Calculated properties

SOGGA gives ZnSnSb2 (space group I-42d) (-2% uniaxial strain along [110]) (remark: without LO-TO splitting) a highest Γ-point phonon frequency of 213 1/cm.